Formula & Symmetry & System & Functional & Remark & Result \\
\hline
monoclinic GaAlO3(001) slab & C2/m & t_film = 22.0 Å & DFT-LDA & - & CBM depth below vacuum 5.4 eV \\
NiAs-type CrTe(11-20) slab & - & t_film = 8.1 Å & r2SCAN meta-GGA & doubtful: it includes the strain energy of another functional's geometry & γ_surf 0.4 J/m^2 \\
chalcopyrite MgSiAs2(110) slab & - & t_film = 8.4 Å & revPBE+D3(BJ) & - & CBM depth below vacuum 4.0 eV \\
KNi2Se2(100) slab & I4/mmm & t_film = 7.7 Å & DFT (PBEsol) & - & γ_surf 0.4 J/m^2 \\